Hf$_2$Cu (#12)
functional: r2SCAN meta-GGA
shortest Cu–Cu distance: 2.47 Å
Hf–Cu nearest-neighbor distance: 2.64 Å

Sc$_6$Mn$_2$Bi (#71)
functional: r2SCAN meta-GGA
shortest Mn–Mn distance: 2.26 Å
Sc–Mn nearest-neighbor distance: 2.66 Å
Sc–Bi nearest-neighbor distance: 3.08 Å

TlInGeCl6 (P312)
functional: r2SCAN+rVV10
In–Cl nearest-neighbor distance: 2.53 Å
Ge–Cl nearest-neighbor distance: 2.67 Å
Tl–Cl nearest-neighbor distance: 3.15 Å

Zr4CoGa3 (Pmm2)
functional: r2SCAN meta-GGA
shortest Ga–Ga distance: 2.52 Å
Co–Ga nearest-neighbor distance: 2.55 Å
Zr–Co nearest-neighbor distance: 2.64 Å
Zr–Ga nearest-neighbor distance: 2.79 Å